Task: estimate the transition-state theory on optB88-vdW//r²SCAN+rVV10 (no better than guessing on published processes) result for the initial uptake of HfI4 with no inhibitor on bare Cu(111) versus amorphous TiO2 with 4.1 OH per nm² (precursor at 10 Pa) (remark: r2SCAN+rVV10 missed its lab check on sticking probabilities; first steps on ideal surfaces, not a film's selectivity; one patch of a glass that a learned potential made; this approach missed its lab check on selectivity; uptake on Cu(111) may be too high; uptake on TiO2 may be too high).
Answer: log10(R_Cu(111)/R_TiO2) for uptake at 150 °C 0.0, log10(R_Cu(111)/R_TiO2) for uptake at 250 °C 0.0 and log10(R_Cu(111)/R_TiO2) for uptake at 350 °C -0.8